{"formula": "alpha-alumina", "sg": "R-3c", "case": "Be-on-Al substitution", "xc": "DD-RSH-CAM", "remark": "this charge state isn't settled", "distance from the Be atom to its nearest neighbour, O (charge +3) [Å]": 1.56, "displacement of the Be atom from the lattice site (charge +3) [Å]": 0.78, "distance from the Be atom to its nearest neighbour, O (charge +1) [Å]": 1.61, "displacement of the Be atom from the lattice site (charge +1) [Å]": 0.53, "distance from the Be atom to its nearest neighbour, O (charge 0) [Å]": 1.59, "displacement of the Be atom from the lattice site (charge 0) [Å]": 0.73}
{"formula": "periclase (magnesium oxide)", "case": "Be-on-Mg substitution", "xc": "r2SCAN", "distance from the Be atom to its nearest neighbour, O (charge +1) [Å]": 1.62, "displacement of the Be atom from the lattice site (charge +1) [Å]": 0.64}